Within DFT-HSE06, Ge_N in wurtzite aluminum nitride (charge 0, spin 1/2, about C1 symmetry, nucleus: Al with 3 N at 1.85 to 1.89 Å and 1 Ge at 2.27 Å, 2.27 Å from the atom with the most spin) (remark: the isotropic part lacks core polarization) is found to have a smallest-magnitude principal value of the ²⁷Al hyperfine tensor of 59.9 MHz, an intermediate-magnitude principal value of the ²⁷Al hyperfine tensor of 61.1 MHz and a largest-magnitude principal component of A(²⁷Al) of 103 MHz.
Within DFT-HSE06, N_i in α-aluminium oxide (charge 0, spin 1/2, about C1 symmetry, nucleus: Al with 5 O at 1.80 to 2.00 Å and 1 N at 2.04 Å, 2.04 Å from the atom with the most spin) (remark: the isotropic part lacks core polarization) is found to have a smallest-magnitude principal value of the ²⁷Al hyperfine tensor of 39.7 MHz, an intermediate-magnitude principal value of the ²⁷Al hyperfine tensor of 39.8 MHz and a largest-magnitude principal component of A(²⁷Al) of 61.1 MHz.